DFT-r2SCAN run on Y₂MgNi₄Sn₃ (P4̄m2, No. 115) finished: wavelength (dip in reflectance) = 480 nm, reflectance (dip in reflectance) = 36 %
DFT-r2SCAN run on SrAgIn₂ (Cmcm, No. 63) finished: wavelength (dip in reflectance) = 490 nm, reflectance (dip in reflectance) = 58 %
DFT-r2SCAN run on Y₃MgIr₂PtZn₂ (Amm2, No. 38) finished: wavelength (dip in reflectance) = 490 nm, reflectance (dip in reflectance) = 52 %
r2SCAN+rVV10 run on BaAgBi (P-6m2) finished: wavelength (dip in reflectance) = 450 nm, reflectance (dip in reflectance) = 38 %
DFT-r2SCAN run on MgAu₂Zn (P4/mmm, No. 123) finished: wavelength (dip in reflectance) = 620 nm, reflectance (dip in reflectance) = 77 %
DFT-r2SCAN run on NiAs-type RhBi (P6₃/mmc, No. 194) finished: wavelength (dip in reflectance) = 440 nm, reflectance (dip in reflectance) = 41 %
DFT-r2SCAN run on TbTiSi (P4/nmm, No. 129) finished: wavelength (dip in reflectance) = 740 nm, reflectance (dip in reflectance) = 43 %
r2SCAN+rVV10 run on Sr₄LaY₃Te₈ (R3̄m, No. 166) finished: wavelength (dip in reflectance) = 650 nm, reflectance (dip in reflectance) = 10 %
DFT-r2SCAN run on LaMgNiIn₃ (Pmma, No. 51) finished: wavelength (dip in reflectance) = 410 nm, reflectance (dip in reflectance) = 55 %
DFT-r2SCAN run on Sc₂TiZnC (P4/mmm, No. 123) finished: wavelength (dip in reflectance) = 580 nm, reflectance (dip in reflectance) = 44 %
DFT-r2SCAN run on Hf₄CuZn (P4/mmm, No. 123) finished: wavelength (dip in reflectance) = 660 nm, reflectance (dip in reflectance) = 49 %
DFT-r2SCAN run on CaLa₂YCo (P4/mmm, No. 123) finished: wavelength (dip in reflectance) = 610 nm, reflectance (dip in reflectance) = 52 %
DFT-r2SCAN run on LaZn₂AlGe (P4/nmm, No. 129) finished: wavelength (dip in reflectance) = 460 nm, reflectance (dip in reflectance) = 54 %
DFT-r2SCAN run on TaVRu₂ (P4/mmm, No. 123) finished: wavelength (dip in reflectance) = 620 nm, reflectance (dip in reflectance) = 58 %
DFT-r2SCAN run on ThIrGa (P6̄2m, No. 189) finished: wavelength (dip in reflectance) = 540 nm, reflectance (dip in reflectance) = 46 %
DFT-r2SCAN run on SrNiAsH (P4/nmm, No. 129) finished: wavelength (dip in reflectance) = 430 nm, reflectance (dip in reflectance) = 25 %
DFT-r2SCAN run on Ba₂PtAu (P2₁/m, No. 11) finished: wavelength (dip in reflectance) = 520 nm, reflectance (dip in reflectance) = 36 %
DFT-r2SCAN run on Sr₂CuAl₂ (Immm, No. 71) finished: wavelength (dip in reflectance) = 600 nm, reflectance (dip in reflectance) = 53 %
DFT-r2SCAN run on V₆Mo₅Rh (Immm, No. 71) finished: wavelength (dip in reflectance) = 420 nm, reflectance (dip in reflectance) = 57 %
DFT-r2SCAN run on Cu₃FeS₈ (R3̄, No. 148) finished: wavelength (dip in reflectance) = 520 nm, reflectance (dip in reflectance) = 26 %
DFT-r2SCAN run on Ir₂MoIn (P4/mmm, No. 123) finished: wavelength (dip in reflectance) = 410 nm, reflectance (dip in reflectance) = 49 %
DFT-r2SCAN run on La₂Ir₄ZnGa₃ (P4̄m2, No. 115) finished: wavelength (dip in reflectance) = 600 nm, reflectance (dip in reflectance) = 53 %
DFT-r2SCAN run on CoNi (P6̄m2, No. 187) finished: wavelength (dip in reflectance) = 660 nm, reflectance (dip in reflectance) = 65 %
DFT-r2SCAN run on Sc₄RhPd₂Zn (R3̄m, No. 166) finished: wavelength (dip in reflectance) = 430 nm, reflectance (dip in reflectance) = 28 %
DFT-r2SCAN run on HfIrPdZn (I-4m2) finished: wavelength (dip in reflectance) = 520 nm, reflectance (dip in reflectance) = 46 %
r2SCAN+rVV10 run on AgGe₂TeSe₂ (Cmc2₁, No. 36) finished: wavelength (dip in reflectance) = 700 nm, reflectance (dip in reflectance) = 21 %
DFT-r2SCAN run on LaGaSi (P3m1, No. 156) finished: wavelength (dip in reflectance) = 480 nm, reflectance (dip in reflectance) = 40 %
DFT-r2SCAN run on CaZnGa₃ (I4mm, No. 107) finished: wavelength (dip in reflectance) = 460 nm, reflectance (dip in reflectance) = 58 %
DFT-r2SCAN run on Ti2Ni2Sn (Cmmm) finished: wavelength (dip in reflectance) = 520 nm, reflectance (dip in reflectance) = 51 %
DFT-r2SCAN run on TiNb₂Pd (F4̄3m, No. 216) finished: wavelength (dip in reflectance) = 700 nm, reflectance (dip in reflectance) = 67 %
DFT-r2SCAN run on Y₂MgZn₄Ga₃ (P4̄m2, No. 115) finished: wavelength (dip in reflectance) = 440 nm, reflectance (dip in reflectance) = 53 %
DFT-r2SCAN run on MgTi₂Ir₃ (P4/mmm, No. 123) finished: wavelength (dip in reflectance) = 510 nm, reflectance (dip in reflectance) = 49 %